Computed values

* a-InGaZnO (In:Ga:Zn = 3:2:1), Zn atom (bonded to 5 O; 2.69 Å from the defect) at interstitial H (charge +1; as a hydroxyl; nearest metals In at 2.4 Å, In at 2.6 Å, Ga at 2.6 Å, Ga at 2.6 Å and Zn at 2.7 Å): r2SCAN (remark: not checked against measurements; a learned potential made the glass; without the cell's charged background, about 0.2 eV higher per unit of positive charge; with the core hole its sign may differ) initial-state Zn 1s core-level binding energy shift relative to the Zn average in the defect-free film -0.17 eV, Zn 1s binding energy shift without final-state effects, relative to the same atom in the absence of the defect 0.19 eV
* (110) surface of molybdenum covered with adsorbed ethylbenzene, 1.75 nm² cell, PhEt: ethylbenzene: optB88-vdW//rev-vdW-DF2 (remark: not checked against measurements; a forced packing, past saturation) average chemisorption or physisorption energy per adsorbate at 2.9 per nm², negative if bound -1.80 eV
* (2×1)-reconstructed Si0.5Ge0.5(100) with each dimer atom capped by a single H, O atom (bonded to 2 O) of intact adsorbed O3, adsorbed at a surface density of 0.82 × 10¹⁴ per cm²: r2SCAN on r2SCAN+rVV10 geometries (remark: one random arrangement of the alloy; at best metastable, as a reacted form is lower; a bond of the surface opens; less sure, as electrons probably drifted into a level that the hole pulls down) net Bader charge of the core-ionized oxygen atom, core-hole charge included -0.01 e, extra electrons in the adsorbate's Bader volumes with the core hole relative to the ground state (overestimate of charge transfer) 0.62
* reaction Ni(acac)2* + H* → Ni(acac)* + Hacac* on Ni/Si-terminated NiSi(111) precovered with 2.6 H per nm², 1.54 nm² cell, Hacac: acetylacetone (enol), acac: acetylacetonate: RPBE//rev-vdW-DF2 (remark: only an estimate, as no saddle converged; it binds differently on the clean surface; the clean surface's cell may differ in width; the clean surface's value is doubtful) change in apparent activation energy relative to the clean surface, both measured from the gas phase 1.59 eV